Computed values

crystal	space group	functional	remark	formation enthalpy [eV/atom]
CaIn2O4	#166	rev-vdW-DF2	-	-2.08
Zr3Te2	#139	r²SCAN+rVV10	doubtful: it includes the strain energy of another functional's geometry	-0.85
Ba3CaRu2S9	#164	SCAN	doubtful: it includes the strain energy of another functional's geometry	-1.24
HfTiRhAu3	#99	PBEsol	-	-0.63